formula	symmetry	case	theory	remark	result
Ba3SiO	Pnma	neutral Si monovacancy (V_{Si}), 40-atom cell, from the pure elements	DFT-HSE06	doubtful: it includes the strain energy of another functional's geometry	defect formation energy 2.53 eV
Mg2Au4AgZn	P4/mmm	Cu substituting for Mg (14-fold site), 1 in 8	DFT-PBEsol	-	density of states within about 0.4 eV of the Fermi level 0.283 states/eV per atom